Calculations on B on Si's site next to C on Si's site in beta-Si3N4 (P63/m) (net spin 1 μB at charge 0 and 0 μB at charge -1, in a metastable form at charge 0) with HISS (remark: the pair isn't bound at some charges; such values missed their lab check) yield a spectral width of the emission at T = 0 K (e⁻ capture, initial q = 0) of 0.71 eV.
Calculations on hydrolytic cleavage of the indium–nitrogen bond of the InN model compound InF$_{2}$(H$_{2}$O)-NHIn(OH)$_{2}$(H$_{2}$O) by H$_{3}$O⁺ in aqueous acid (3 additional explicit water molecules, 1 M etchant, hydrolysis) with ωB97M-V/SMD//B3LYP-D4 (remark: this method missed its lab check; the metal has fewer neighbors than in many solids, so may react far more easily than its film; the metal may hold too few waters; ωB97M-V's barriers on metals are below measured ones; forms with a further bridge, which can be much lower, were left out) yield a maximum Gibbs energy rise from the reactants or any minimum to a later transition state at 25 °C of 76.7 kJ mol⁻¹ and a log10 of the Eyring rate constant per bond (s⁻¹) at 25 °C and 1 M etchant of -0.6.
With LAK on r2SCAN geometries, we obtain for an O atom (bonded to 1 In, 1 Ga and 2 Zn; 2.74 Å from the defect) at an O vacancy (charge 0; the missing O was bonded to 2 In, 1 Ga and 1 Zn; nearest metals Zn at 1.5 Å, Ga at 1.6 Å, In at 2.7 Å, In at 2.7 Å and Zn at 3.2 Å) in amorphous In-Ga-Zn oxide (In:Ga:Zn = 2:1:2) (remark: such values missed their lab check; a learned potential made the glass) a ¹⁷O quadrupole coupling constant (C_Q) of -4.02 MHz.
With r2SCAN, we obtain for a Ta atom (bonded to 5 O at 1.94 to 2.23 Å and 1 N at 2.01 Å; 2.1 Å into the amorphous Ta2O5 from the electrode's outer plane) in a stack of amorphous Ta2O5 between TiN(001) electrodes (remark: one small model of the interface) a q$_{Bader}$(Ta) in the ground state of 2.77 e and an increase in electron population on the core-hole atom from states within about 1 eV of the Fermi energy of 0.66.
Calculations on an ordered monolayer of the thiol C6H5F9S (R-SH → RS* + ½ H2, R = 1H,1H,2H,2H-perfluorohexyl) on clean Pt(111) (coverage 2.5 molecules nm⁻², 1 per surface cell) with rev-vdW-DF2 (remark: this kind of calculation missed its lab check; such tilts were far too large) yield a polar angle of the tail axis measured from the substrate normal of 63 °.
With PBEsol ΔSCF on HSE06 geometries, we obtain for an O atom (bonded to 2 Si at 1.62 to 1.64 Å with an angle of 133°; 2.6 Å from the defect's centre; 1.5 Å into the amorphous SiO2 from the interface) at interstitial H (charge 0; spin moment 1 μB; 0.1 Å into the Si from the interface) in a stack of Si(001) with an overlayer of SiO$_{2}$ (model 2) (remark: atoms' shifts narrowly missed their lab check; one small model of the interface) an O 1s ΔBE, initial-state part (with defect minus without, same atom) of 0.03 eV and a core-hole screening contribution to the O 1s shift with respect to the same atom in the absence of the defect of 0.12 eV.
With r2SCAN ΔSCF on r2SCAN+rVV10 geometries, we obtain for a Mo atom (bonded to 2 O and 2 Cl, and to O of the surface) of intact adsorbed MoO2Cl2 on Ge(100)-(2×1) with every dimer capped by one OH and one H, the OH groups aligned on one side of the row (surface coverage 0.78 nm⁻²) (remark: not checked against measurements; less sure for a transition metal in a compound) a Mo 3d5/2 core-level shift in the initial-state approximation, referenced to Mo with 2 O and 2 Cl bonded neighbours in gaseous MoO$_{2}$Cl$_{2}$ of -0.32 eV.
With r2SCAN+rVV10, we obtain for an MFM capacitor at V = 0 (film: Pca21 Hf$_{0.5}$Zr$_{0.5}$O$_{2}$ (111), both electrodes: Ru (0001)) (6 cation planes thick, ordered alloy, hcp Ru strained to fit the film, abrupt single-domain model, polarization counted from cubic fluorite, with In in place of all the outermost cations and 1/2 O removed for each outermost cation at its top interface, polarized away from the top interface) (remark: not checked against measurements) an E$_{⊥}$ in the film (normal to the film plane, negative if opposing P) of -4.5 MV/cm.
Calculations on Zn$_{2}$SnO$_{4}$ (P$_{4122}$) with Si at 3.12% of the Zn positions and a dopant density of 7.7×10^20 cm^-3 (uncharged dopants in a regular array, each next to 4 oxygen atoms, r2SCAN lattice as before doping, point symmetry 2 at the dopant, SOC ignored) with LAK on r2SCAN geometries (remark: the same calculation in HSE06 missed its lab check; another form is close in energy, and other methods may prefer it) yield a ΔE$_{BM}$ (pristine host, rigid-band model, equal electron density) of 1.357 eV, an electron optical mass (pristine host, rigid-band model, same carrier concentration) of 0.466 m_0 and an unscreened plasmon energy of the undoped host at matched electron density in the rigid-band approximation (RBA) of 2.14 eV.
Calculations on the reaction PtCl2(CO)2* + H* → PtCl(CO)2* + HCl* on Si-terminated PtSi(011) (axes b < a < c) precovered with 2.5 H per nm² (supercell area of 1.58 nm²) with rev-vdW-DF2 (remark: this method missed its lab check on clean surfaces' barriers; a pose with a barely broken bond is lower; an adsorbed state may be short-lived; it may split as it lands; the barrier may be too high, as the path starts above the reactants' lowest state) yield a reaction barrier referenced to the separately adsorbed reactants of 1.01 eV.
With PBEsol ΔSCF on HSE06 geometries, we obtain for a Zr atom (bonded to 6 O at 2.07 to 2.61 Å; 2.2 Å from the defect's centre; 1.6 Å into the amorphous ZrO2 from the interface) at an O vacancy (charge +1; spin moment 1 μB; 1.8 Å into the amorphous ZrO2 from the interface) in a stack of amorphous ZrO$_{2}$ on an amorphous Al$_{2}$O$_{3}$ substrate (remark: atoms' shifts narrowly missed their lab check; one small model of the interface) an initial-state contribution to the Zr 3d core-level shift relative to the mean line position inside defect-free amorphous ZrO$_{2}$ of -0.02 eV and a final-state contribution to the Zr 3d core-level shift relative to the mean line inside defect-free amorphous ZrO$_{2}$ of -0.57 eV.
With r2SCAN on HSE06 geometries, we obtain for Pt on Hf's site in HfZrO4 (Pc) (polar orthorhombic phase, Hf and Zr in alternate (001) planes, charge -1, spin 1/2, about C1 symmetry, nucleus: O with 1 Pt at 2.07 Å, 1 Hf at 2.17 Å and 2 Zr at 2.18 to 2.27 Å, 2.07 Å from the atom with the most spin) a quadrupolar coupling constant χ of oxygen-17 of -4.09 MHz and a ∫(ρ↑ − ρ↓) dV over the atom's Voronoi cell of 0.013 electrons.
With r2SCAN+rVV10 with HSE06 band edges, we obtain for the Li$_\text{i}$ defect in As$_{2}$Se$_{3}$ (#12) (remark: the carriers may be the host's own; a lower state may be missing; a further charge may be stable; this method missed its lab check) a single stable charge state of the dopant of 1 e.
Calculations on the etch step HCl(g) → Cl (on 1 Al) + H (on 1 O), with the surface's O-Al and O-Al parted (HCl splitting its H-Cl bond, starting over Al and O) on a-Al$_{2}$O$_{3}$ (7.2 F/nm²) (cell area 1.11 nm²) with HSE06-D3(BJ)//r2SCAN+rVV10 (remark: one patch of a glass that a learned potential made; the surface is metastable, as it has a lower form) yield a calculated electronic band gap of the thin slab prior to the step, with surface states included of 5.53 eV, a highest occupied orbital energy of the initial slab on the absolute vacuum scale of -9.28 eV, a lowest unoccupied level of the slab relative to the vacuum level before reaction of -3.74 eV and a calculated gap between the highest occupied and lowest unoccupied levels of the thin slab at the TS, including surface states of 5.57 eV.
With r2SCAN+rVV10, we obtain for the Nb(111)/w-Al$_{0.67}$Sc$_{0.33}$N(0001)/Nb(111) capacitor in short circuit (8 cation planes thick, ordered alloy with zigzag chains of the rarer cation, bcc Nb strained to fit the film, abrupt single-domain model, at the interface that the polarization points away from) (remark: not checked against measurements; the electrode is strained by up to 5.3%) a d$_{int}$ (last cation plane of the film to first plane of the electrode) of 2.32 Å, a corrugation of the electrode plane nearest the film of 0.10 Å, a Bader charge summed over the near half of the electrode, per interface area of 4.01 e/nm², a ⟨q$_{Bader}$⟩ of the film's outermost N atoms of -2.10 e and a maximum protrusion of film nitrogen beyond the film's outermost cations of 0.74 Å.
Calculations on near-interface V_O, amorphous SiO$_{2}$ on 1L MoS$_{2}$ (a-SiO$_{2}$ side, 7.3 Å from interface 2, site with 2 Si nearest neighbors) with HSE06+D3(BJ) (remark: one site in one model; not converged with the cell's size; this method missed its lab check) yield a thermodynamic charge transition level ε(+2/0) relative to the valence band maximum of monolayer MoS$_{2}$ of 0.10 eV, an adiabatic (+2/0) trap level below the monolayer MoS$_{2}$ conduction band of 2.02 eV, a trap energy E$_{T}$ − E$_{V}$ for the +2/0 transition, with respect to the a-SiO$_{2}$ valence band of 2.83 eV and an E$_{C}$ − E$_{t}$ (+2/0, a-SiO$_{2}$) of 4.64 eV.
Calculations on the Cl$_\text{i}$ defect in rhombohedral LaAlO$_{3}$ (#167) (at the chemical-potential limit giving the lowest formation energy, Δμ(Cl) = -1.27 eV (elemental reference)) with r2SCAN with HSE06 band edges (remark: a lower state may be missing; the guest may have taken a host atom's site; not checked against measurements) yield a defect formation energy at the valence band maximum (q = +1) of 5.08 eV and a defect formation energy at mid-gap of 7.74 eV.
With rev-vdW-DF2, we obtain for an ordered monolayer of C6H6O (R-OH → RO* + H*, R = phenyl, H* on a surface anion) on clean (001) surface of monoclinic ZrO$_{2}$ (coverage 2.48 molecules nm⁻², 2 per surface cell) (remark: not checked against measurements; the surface may rebuild to a lower form) a reaction energy per molecule relative to the uncoated surface and gas-phase molecules (negative = favorable) of -2.12 eV and a SAM formation energy per area vs the unfunctionalized surface and gas-phase precursor (favorable when negative) of -5.3 eV/nm².
Calculations on chlorine substituting for oxygen in amorphous indium gallium zinc oxide (In:Ga:Zn = 1:3:6) (O site, first-shell Zn at 1.93, 1.98, 2.00 and 2.11 Å in the undefected cell) with r2SCAN (remark: a learned potential made the glass; not checked against measurements; one site in one model) yield a Fermi level, counted upwards from the conduction band minimum, at which the ion takes two electrons and parts into a neutral O vacancy and a distant ion (charge +1) of 0.73 eV.
With DD-r2SCAN, we obtain for the W$_\text{i}$ defect in m-HfO$_{2}$ (spin-polarized, total moment 1 μB at charge state -1 and 0 μB at charge state -2) (remark: the carrier changes its orbital on the way; such barriers missed their lab check, and real ones can be far lower) a classical activation energy for electron capture at charge -1, from the CC diagram of 0.01 eV and a ΔE$_{b}$ for e⁻ capture (Marcus), initial charge state -1 of 0.00 eV.
Calculations on cadmium impurity atoms dissolved in Nb$_{2}$N (#162) (chemical potentials bounded by the elemental phases or spontaneous vacancy formation, competing compounds not considered) with r2SCAN (remark: not checked against measurements) yield an equilibrium activation energy for diffusion by the interstitial mechanism, relative to its most stable site (Nb-rich limit) of 5.86 eV and an equilibrium activation energy for diffusion by the interstitial mechanism, relative to its most stable site (N-rich limit) of 7.43 eV.
Calculations on HfO$_{2}$:Mg (Pca2₁, 6.25% cation-site substitution, 3.12% of O sites vacant for charge balance) ((111) layer, -2% biaxial strain, one quasi-random Hf$_{30}$Mg$_{2}$O$_{62}$ structure, lowest polarization-inversion path found with no constraint on the path, 32 formula units) with HSE06 on r2SCAN+rVV10 geometries yield a calculated bandgap (at the transition state) of 5.96 eV.
With binary-encounter-Bethe (BEB) theory on G0W0 levels//ωB97X-D3(BJ), we obtain for gaseous B(SiH3)3 (name: tris(silyl)borane) (remark: not checked against measurements) a total cross section for ionization by electron impact at 12 eV of 0.578 Å², a total cross section for ionization by electron impact at 15 eV of 3.03 Å², a total cross section for ionization by electron impact at 20 eV of 7.47 Å², a total cross section for ionization by electron impact at 30 eV of 13.1 Å², a total cross section for ionization by electron impact at 50 eV of 16.3 Å² and a total cross section for ionization by electron impact at 70 eV of 16.2 Å².
Calculations on ClF$_{3}$ on fluorinated TiO$_{2}$(101) (anatase) carrying 5.2 terminal F and 5.2 bridging F per square nanometre (adsorbed as the whole molecule, 0.86 per square nanometre) with HSE06-D3//r2SCAN+rVV10 (remark: not checked against measurements) yield an E$_{ads}$ (negative for stable adsorption) of -0.27 eV.